DFT results

| compound | space group | method | result |
|---|---|---|---|
| Li₃IrIn₄ | #139 | r2SCAN+rVV10 | width of the photon-energy range with indefinite permittivity 0.00 eV; metric chroma (C*) 6; L* 75; red–green coordinate a* 2; color coordinate b* -6; minimum plasma energy over polarizations 3.86 eV |
| Ba₃Lu₄O₉ | #155 | MPB, on r2SCAN with the gap of HSE06 | short-wavelength limit of anomalous group-velocity dispersion in a waveguide 620 nm |